Computed values

vdW-DF-cx run on trigonal ZrSnTe4 (P-3m1), biaxially strained by +1% in the (0001) plane finished: density of states within about 0.2 eV of the Fermi energy = 0.322 states/eV per atom
r2SCAN run on orthorhombic Sr4In2PN (Amm2), under uniaxial strain of +2% in the [100] direction, other dimensions fixed (remark: doubtful: the average over energy may be far from the value at the Fermi level itself, and can even change the other way) finished: density of states within about 0.2 eV of the Fermi energy = 0.462 states/eV per atom
PBEsol run on tetragonal Sr2MnFeO6 (P4/mmm), biaxially strained by +0.75% in the (001) plane (remark: doubtful) finished: density of states within about 0.2 eV of the Fermi energy = 0.257 states/eV per atom, spin polarization near the Fermi level = 31.08 %
vdW-DF-C09 run on rhombohedral Pt4GeSi3 (R3m) finished: density of states within about 0.2 eV of the Fermi energy = 0.236 states/eV per atom
PBE run on trigonal HfCrN2 (P3m1) (remark: not the ground state) finished: density of states within about 0.2 eV of the Fermi energy = 0.507 states/eV per atom, ⟨vF⟩ = 3.898 10⁵ m/s, spin polarization near the Fermi level = 1.84 %, maximum local spin moment = 2.462 Bohr magnetons
LDA run on orthorhombic ZrTiN (Cmmm), uniaxial strain ε = +2% along [010] finished: density of states within about 0.2 eV of the Fermi energy = 0.594 states/eV per atom
PBE run on rhombohedral CuGaO2 (R3m) finished: density of states within about 0.2 eV of the Fermi energy = 0.356 states/eV per atom, ⟨vF⟩ = 1.808 10⁵ m/s
revPBE run on rock-salt ScS finished: density of states within about 0.2 eV of the Fermi energy = 0.508 states/eV per atom, ⟨vF⟩ = 7.545 10⁵ m/s
PBEsol run on hexagonal Na6CS (P-6m2) finished: density of states within about 0.2 eV of the Fermi energy = 0.226 states/eV per atom
LDA run on NbMo3C2N2 (P3m1), +1.6% uniaxial strain along [11-20] finished: density of states within about 0.2 eV of the Fermi energy = 0.354 states/eV per atom
r2SCAN run on hexagonal Ti6GaBSb (P-6), uniaxial strain ε = +1% along [0001] finished: density of states within about 0.2 eV of the Fermi energy = 0.623 states/eV per atom
PBEsol run on monoclinic TiMnSi2 (P2_1), uniaxial strain ε = +0.5% along [001] finished: density of states within about 0.2 eV of the Fermi energy = 0.641 states/eV per atom, spin polarization near the Fermi level = 5.45 %, maximum local spin moment = 0.588 Bohr magnetons, energy difference ΔE with respect to the unstrained lattice = 0.194 meV atom⁻¹, tension-positive uniaxial stress = 0.976 GPa
WC run on GaAlBi2 (P3m1) (remark: doubtful) finished: density of states within about 0.2 eV of the Fermi energy = 0.040 states/eV per atom
PBE run on trigonal SrSn2Si2 (P-3m1) (remark: doubtful) finished: density of states within about 0.2 eV of the Fermi energy = 0.269 states/eV per atom
PBE run on trigonal TiCrN2 (P-3m1), at a pressure of 15 GPa (remark: doubtful) finished: density of states within about 0.2 eV of the Fermi energy = 0.463 states/eV per atom, ⟨vF⟩ = 2.469 10⁵ m/s
PBEsol run on δ-HfN, biaxially strained by -1.6% in the (001) plane finished: density of states within about 0.2 eV of the Fermi energy = 0.300 states/eV per atom, ⟨vF⟩ = 10.92 10⁵ m/s
LDA run on tetragonal FeCo2Cu (P4/mmm), lattice parameters set to FeCo2Pd values finished: density of states within about 0.2 eV of the Fermi energy = 0.846 states/eV per atom, ⟨vF⟩ = 3.005 10⁵ m/s, spin polarization near the Fermi level = -54.82 %, maximum local spin moment = 2.586 Bohr magnetons
MS2 run on hexagonal WAl3N4 (P-6m2) finished: density of states within about 0.2 eV of the Fermi energy = 0.160 states/eV per atom
PBE run on B2 PdCu (Pm-3m) (remark: doubtful) finished: density of states within about 0.2 eV of the Fermi energy = 0.664 states/eV per atom
LDA run on monoclinic PtAu2CoSi4 (Pm), lattice parameters set to PtPd2CoSi4 values finished: density of states within about 0.2 eV of the Fermi energy = 0.353 states/eV per atom
r2SCAN run on orthorhombic CrMnSe2 (Imm2) finished: density of states within about 0.2 eV of the Fermi energy = 0.520 states/eV per atom, spin polarization near the Fermi level = 30.65 %, maximum local spin moment = 4.239 Bohr magnetons
PBEsol run on cubic RuTi2 (Fm-3m) finished: density of states within about 0.2 eV of the Fermi energy = 1.482 states/eV per atom
LDA+SOC run on B2 CuZr, biaxially strained by +2% in the (111) plane (remark: doubtful: the average over energy may be far from the value at the Fermi level itself, and can even change the other way) finished: density of states within about 0.2 eV of the Fermi energy = 1.387 states/eV per atom
PBE run on FeB-type TiSi (Pnma), uniaxial strain ε = +1% along [010] finished: density of states within about 0.2 eV of the Fermi energy = 0.278 states/eV per atom